First-principles data

When a neutral vacancy on the Rb sublattice (V$_\text{Rb}$) in Rb$_3$OI [#194] (30-site supercell) is calculated with DFT-r2SCAN, the net spin moment of the cell is 1 μB and the largest spin moment on one atom is 0.349 μB. When Si substituting for P in chalcopyrite ZnGeP2 [I-42d] (1 in 16) is calculated with DFT-PBEsol (remark: doubtful), the net spin moment of the cell is 0.201 μB and the largest spin moment on one atom is 0.043 μB. When a Pb dopant on a Mn site (Pb$_\text{Mn}$) in Al$_4$Mn$_3$YO$_{12}$ [#204] (1 in every 6 substituted) is calculated with LDA+U (remark: not the ground state; doubtful: the moment doesn't fit the electron count, so bands are partly filled on this k-mesh), the net spin moment of the cell is 20.41 μB and the largest spin moment on one atom is 3.919 μB. We ran LDA+U on a Ti dopant on a vanadium site (Ti$_\text{V}$) in MnMoWV [#216] (1 in every 8 substituted) (remark: doubtful: the moment doesn't fit the electron count, so bands are partly filled on this k-mesh) and found that its net spin moment of the cell is 9.65 μB and its largest spin moment on one atom is 3.405 μB. When a neutral Pt vacancy (site 3 of 5) in MoCoPt14 [P4/mmm] (32-atom cell) is calculated with optPBE-vdW (remark: doubtful), the net spin moment of the cell is 6.177 μB. We ran r2SCAN+rVV10 on neutral Y on the W site (Y$_\text{W}$) in WCoYNaO$_6$ [#4] (40-site supercell) and found that its net spin moment of the cell is 15 μB and its largest spin moment on one atom is 2.941 μB. We ran rev-vdW-DF2 on a W dopant on a Sr site (W$_\text{Sr}$) in rock-salt SrO (1 in every 16 substituted) and found that its net spin moment of the cell is 2 μB and its largest spin moment on one atom is 1.830 μB. When a Rh dopant on a Mg site (Rh$_\text{Mg}$) (4-fold site) in Nb$_6$Mg$_3$O$_{11}$ [#164] (1 in every 6 substituted) is calculated with SOGGA, the net spin moment of the cell is 2.996 μB and the largest spin moment on one atom is 1.765 μB. We ran BLYP on a Te dopant on an I site (Te$_\text{I}$) (site 2 of 2) in ordered NaBr$_{0.2}$I$_{0.8}$ [#139] (1 in every 12 substituted) and found that its net spin moment of the cell is 1.001 μB and its largest spin moment on one atom is 0.405 μB. When a Cd dopant on an Y site (Cd$_\text{Y}$) in scheelite-type VYO$_4$ (1 in every 4 substituted) is calculated with DFT-PBEsol, the net spin moment of the cell is 0.998 μB and the largest spin moment on one atom is 0.088 μB. We ran DD-r2SCANH on an Ir dopant on a Ti site (Ir$_\text{Ti}$) in ilmenite TiNiO$_3$ (1 in every 8 substituted) (remark: not the ground state) and found that its net spin moment of the cell is 15 μB and its largest spin moment on one atom is 1.692 μB. We ran DFT-PBEsol on Sn substituting for P (site 2 of 2) in Al2NP [P3m1] (1 in 8) (remark: doubtful) and found that its net spin moment of the cell is 0.102 μB and its largest spin moment on one atom is 0.006 μB. When a neutral vacancy on the Zn sublattice (V$_\text{Zn}$) (site 3 of 3) in Zn$_5$MgO$_6$ [#3] (24-site supercell) is calculated with DFT-PBEsol (remark: doubtful: it relaxed to a cell whose proportions differ from the given one's by over 8%), the net spin moment of the cell is 1.812 μB and the largest spin moment on one atom is 0.286 μB. We ran DFT-r2SCAN on Cr substituting for Nb in rock-salt NbC [Fm-3m] (1 in 16) (remark: doubtful) and found that its net spin moment of the cell is 1.274 μB. We ran TASK on Fe substituting for V in VPO4F [C2/c] (1 in 4) and found that its net spin moment of the cell is 7 μB and its largest spin moment on one atom is 4.321 μB. When Bi substituting for Te (site 1 of 2) in BaIn2Te4 [Cccm] (1 in 16) is calculated with r2SCAN+D3(BJ)-ATM, the net spin moment of the cell is 1 μB and the largest spin moment on one atom is 0.396 μB. We ran DFT-PBEsol on neutral Cr on the Co site (Cr$_\text{Co}$) in Co$_3$CrMg$_2$S$_8$ [#166] (28-site supercell) (remark: not the ground state) and found that its net spin moment of the cell is 9 μB and its largest spin moment on one atom is 2.671 μB. We ran DFT (LDA) on a neutral Br vacancy (site 1 of 2) in NaSr2InBr6 [R3] (30-atom cell) (remark: doubtful: it relaxed to a cell whose proportions differ from the given one's by over 8%) and found that its net spin moment of the cell is 1 μB and its largest spin moment on one atom is 0.394 μB. We ran PBEsol+SOC on a Fe dopant on a Cu site (Fe$_\text{Cu}$) in stannite ZnCu$_2$GeS$_4$ [#121] (1 in every 10 substituted) and found that its net spin moment of the cell is 3.073 μB, its largest spin moment on one atom is 2.670 μB and its largest orbital moment on one atom, in size is 0.090 μB. We ran PBEsol+U on a Ni dopant on a Sc site (Ni$_\text{Sc}$) (site 1 of 2) in ScY$_3$O$_6$ [#148] (1 in every 4 substituted) and found that its net spin moment of the cell is 3 μB and its largest spin moment on one atom is 2.113 μB. We ran TASK on a neutral Sr-on-K antisite (site 1 of 2) in K2SrSnCl6 [R3] (30-atom cell) and found that its net spin moment of the cell is 1 μB and its largest spin moment on one atom is 0.456 μB. We ran B3PW91 on a Hf dopant on an Y site (Hf$_\text{Y}$) in InYSe$_2$ [#166] (1 in every 7 substituted) and found that its net spin moment of the cell is 1 μB and its largest spin moment on one atom is 0.475 μB. When I substituting for Te (3-fold site) in BiTeO4 [P1] (1 in 8) is calculated with rev-vdW-DF2 (remark: doubtful), the net spin moment of the cell is 0.329 μB and the largest spin moment on one atom is 0.063 μB. We ran DFT-r2SCAN on a neutral Ga vacancy (site 1 of 3) in Sc2In3Ga3N8 [Cm] (32-atom cell) (remark: doubtful: the cell, or its vacuum, may be too small for this result) and found that its net spin moment of the cell is 1 μB and its largest spin moment on one atom is 0.275 μB.